Calculated properties

Within HSE06, tetragonal LiCu2P2 in I4/mmm, No. 139 (after r2SCAN structural relaxation) is found to have a Sharvin conductance per unit area through the (001) plane of 0.425 ×10¹⁵ S/m², a Sharvin conductance per unit area through the (100) plane of 0.410 ×10¹⁵ S/m², a Sharvin conductance per unit area through the (110) plane of 0.451 ×10¹⁵ S/m², a Sharvin conductance per unit area through the (101) plane of 0.428 ×10¹⁵ S/m² and a Sharvin conductance per unit area through the (111) plane of 0.444 ×10¹⁵ S/m².

Within r²SCAN with semicore states, an O atom (bonded to 2 In, 1 Ga and 1 Zn at 1.94 to 2.28 Å) in a-InGaZnO4 (pristine, quenched model 2) (remark: such values missed their lab check; a learned potential made the glass; the sign means little, as η is near 1) is found to have a ¹⁷O quadrupolar coupling constant C_Q of 2.00 MHz.

perovskite-phase SrTiO3 with Hf occupying 1 of the Ti sites in 4 formula units (P1 symmetry, relaxed to zero stress) was studied in r²SCAN+rVV10 (remark: not checked against measurements; its symmetry isn't settled), where its calculated E_g equals 2.51 eV.

Within r²SCAN with HSE06 band edges, Sb on Al's site in YAl3N4 in Cm (an ordered alloy, on the 2a site with 4 N neighbours at a mean 1.96 Å) (remark: a charge may not be stable; such peaks were too low in GaN) is found to have a luminescence band maximum for radiative capture of a hole by the defect with charge +1 of 0.69 eV.

The recoil ejection of Al from the surface of bare α-Al2O3(0001) (momentum imparted along the outward normal to Al lying 1.01 Å below the uppermost atom and held to the surface by 6 Al-O bonds, 1.37 nm² surface cell at 0 K) was studied in r2SCAN (remark: on a coarse k-mesh that may miss the band edges), where its calculated electronic band gap of the surface slab before the recoil impulse equals 5.41 eV.

An F atom (in F4Mo; bonded to Mo) of reacted MoF6 (split into F4Mo (on W) and 2 × F (on W)) on clean W(110) (surface coverage 0.88 nm⁻²) was studied in RPBE ΔSCF on r²SCAN+rVV10 geometries (remark: its lab check passed, but had no case like this; other products may be lower), where its binding energy E_b of the fluorine 1s level with respect to the Fermi energy after calibration to one experimental line equals 683.67 eV.

a free pair of neutral yttrium and barium atoms (spin treatment: unrestricted, state: lowest found) was studied in scalar-relativistic r²SCAN, where its total spin squared ⟨S²⟩ at an interatomic distance of 1.4 Å equals 8.76, its total spin squared ⟨S²⟩ at an interatomic distance of 1.5 Å equals 8.76, its total spin squared ⟨S²⟩ at an interatomic distance of 1.6 Å equals 3.76, its total spin squared ⟨S²⟩ at an interatomic distance of 1.8 Å equals 3.76, its total spin squared ⟨S²⟩ at an interatomic distance of 2 Å equals 3.77 and its total spin squared ⟨S²⟩ at an interatomic distance of 2.2 Å equals 3.77.

Within RPBE, a supported Ta_5 cluster on bare c-TaN(100) with a distorted substrate (adsorbed without reacting with the surface) (remark: the same calculation in r2SCAN+rVV10 missed its lab check; rests on an intact structure that is metastable against reacting with the surface; a soft, vacancy-free slab, unlike the real crystal) is found to have an energy of the heaped or upright form less the flat-lying form of -0.08 eV.

An O atom (neighbours In at 2.03 Å (which has 5 O), In at 2.19 Å (6 O), In at 2.21 Å (6 O), In at 2.22 Å (5 O); 2.58 Å from the defect) at an O vacancy (charge +2; the missing O was bonded to 4 In; nearest metals In at 1.9 Å, In at 2.3 Å, In at 2.6 Å, In at 2.8 Å and In at 3.0 Å) in a-In2O3 (convolved with a 1 eV broadening function, energies calibrated on the observed peak of ZnO) was studied in LAK with a full core hole on r²SCAN geometries (remark: such values missed their lab check; a learned potential made the glass), where its O K-edge absorption onset at a cross section of 0.25 Mb equals 532.00 eV, its centre of gravity of the oxygen K-edge X-ray absorption spectrum over 528–548 eV equals 537.88 eV, its energy of the 1st of 2 peaks in the oxygen K-edge X-ray absorption spectrum equals 534.4 eV and its O K-edge NEXAFS peak energy (2nd peak out of 2) equals 535.9 eV.

An ordered monolayer of the carboxylic acid C13H26O2 (R-COOH → RCOO* + H*, R = dodecyl, H* on a surface anion) on pristine m-ZrO2(-111) (4.51 molecules per square nanometre, with 2 in the computational cell) was studied in BEEF-vdW on rev-vdW-DF2 geometries (remark: this kind of calculation missed its lab check; such changes were mostly too negative), where its WF shift vs. uncoated substrate (flat-band vacuum-level step) equals -1.18 eV.

Within ωB97M-V/C-PCM//B3LYP-D4, the aqueous-phase oxidation of InCl2(H2O)-PH2 (a model cluster for InP) with Br2 at the In-P bond (3 extra explicit H2O, [etchant] = 1 M, multistep oxidation pathway) (remark: this method missed its lab check; the vibrations don't confirm a saddle; includes the metal's uptake of water; the metal may hold too few waters) is found to have a relative free energy of TS2 at 25 °C (In-P cleavage, separated reactants taken as zero) of -155.2 kJ mol⁻¹.

Within CCSD(T)//ωB97X-D3(BJ), the F⁻ + RuF2(NH2)⁺ ion-pair channel of gas-phase RuF3(NH2) under electron impact (remark: not checked against measurements; a ground state's spin is unsure; spin-contaminated) is found to have a thermodynamic energy threshold E_thr at 0 K of 9.02 eV.